amorphous La0.9Hf0.1O1.55 | r²SCAN+rVV10 (remark: a learned potential made the glass) | gravimetric density: 6.528 g/cm3 | elastic modulus: 80.7 GPa | mean cationic coordination number ⟨CN⟩: 6.34 | average bond length: 2.421 angstrom | formation energy per atom: -3.68 eV/atom
amorphous Ge0.25Te0.25Se0.25S0.25 | r²SCAN+rVV10 (remark: a learned potential made the glass) | gravimetric density: 4.144 g/cm3 | elastic modulus: 16.5 GPa | average atomic coordination: 2.53 | average bond length: 2.408 angstrom | formation energy per atom: -0.147 eV/atom
amorphous Ge0.2Se0.8 | r²SCAN+rVV10 (remark: a learned potential made the glass) | gravimetric density: 4.139 g/cm3 | elastic modulus: 12.5 GPa | average atomic coordination: 2.40 | average bond length: 2.374 angstrom | formation energy per atom: -0.0954 eV/atom
amorphous Si0.7Y0.3OxNy (N/(N+O) = 0.5) | r²SCAN+rVV10 (remark: a learned potential made the glass) | gravimetric density: 3.647 g/cm3 | elastic modulus: 132 GPa | mean cationic coordination number ⟨CN⟩: 4.73 | average bond length: 1.976 angstrom | formation energy per atom: -2.25 eV/atom
amorphous As6Ge11S9Se74 | r²SCAN+rVV10 (remark: a learned potential made the glass) | gravimetric density: 4.035 g/cm3 | elastic modulus: 12.5 GPa | average atomic coordination: 2.28 | average bond length: 2.355 angstrom | formation energy per atom: -0.0322 eV/atom
amorphous Hf0.78Lu0.22OxNy (N/(N+O) = 0.5) | r²SCAN+rVV10 (remark: a learned potential made the glass) | gravimetric density: 10.02 g/cm3 | elastic modulus: 154 GPa | mean cationic coordination number ⟨CN⟩: 5.76 | average bond length: 2.163 angstrom | formation energy per atom: -2.70 eV/atom
amorphous Ge5Se53Te42 | r²SCAN+rVV10 (remark: a learned potential made the glass) | gravimetric density: 5.036 g/cm3 | elastic modulus: 16.2 GPa | average atomic coordination: 2.23 | average bond length: 2.574 angstrom | formation energy per atom: 0.0610 eV/atom
amorphous Sb0.6Te0.4 | r²SCAN+rVV10 (remark: a learned potential made the glass) | gravimetric density: 6.004 g/cm3 | elastic modulus: 24.0 GPa | average atomic coordination: 2.79 | average bond length: 2.904 angstrom | formation energy per atom: 0.0497 eV/atom
amorphous Si0.9Al0.1OxNy (N/(N+O) = 0.82) | r²SCAN+rVV10 (remark: a learned potential made the glass) | gravimetric density: 3.032 g/cm3 | elastic modulus: 239 GPa | mean cationic coordination number ⟨CN⟩: 4.06 | average bond length: 1.743 angstrom | formation energy per atom: -1.39 eV/atom
amorphous Ta2O5-TiO2-Bi2O3-La2O3 (27.8 mol% Ta2O5, 17.5 mol% Bi2O3 and 13.5 mol% La2O3, balance TiO2) | r²SCAN+rVV10 (remark: a learned potential made the glass) | gravimetric density: 7.062 g/cm3 | elastic modulus: 88.5 GPa | mean cationic coordination number ⟨CN⟩: 6.01 | average bond length: 2.162 angstrom | formation energy per atom: -2.94 eV/atom
amorphous Hf0.61Ti0.39O2 | r²SCAN+rVV10 (remark: a learned potential made the glass) | gravimetric density: 7.487 g/cm3 | elastic modulus: 146 GPa | mean cationic coordination number ⟨CN⟩: 6.13 | average bond length: 2.046 angstrom | formation energy per atom: -3.57 eV/atom
amorphous Si0.79Mg0.21OxNy (N/(N+O) = 0.43) | r²SCAN+rVV10 (remark: a learned potential made the glass) | gravimetric density: 2.854 g/cm3 | elastic modulus: 148 GPa | mean cationic coordination number ⟨CN⟩: 4.13 | average bond length: 1.779 angstrom | formation energy per atom: -2.10 eV/atom
amorphous As41Ge29Te30 | r²SCAN+rVV10 (remark: a learned potential made the glass) | gravimetric density: 5.232 g/cm3 | elastic modulus: 28.9 GPa | average atomic coordination: 3.00 | average bond length: 2.565 angstrom | formation energy per atom: 0.0908 eV/atom
amorphous Ta50Ti35Pb15 oxide | r²SCAN+rVV10 (remark: a learned potential made the glass) | gravimetric density: 6.748 g/cm3 | elastic modulus: 79.6 GPa | mean cationic coordination number ⟨CN⟩: 5.77 | average bond length: 2.071 angstrom | formation energy per atom: -2.96 eV/atom
amorphous Ti0.91Te0.09O2 | r²SCAN+rVV10 (remark: a learned potential made the glass) | gravimetric density: 4.142 g/cm3 | elastic modulus: 109 GPa | mean cationic coordination number ⟨CN⟩: 5.50 | average bond length: 1.947 angstrom | formation energy per atom: -3.08 eV/atom
amorphous Ga15Ge25S40Si20 | a learned potential | specific mass: 3.268 g/cm3 | total atomic number density: 41.83 atoms/nm³ | average coordination number Z: 3.285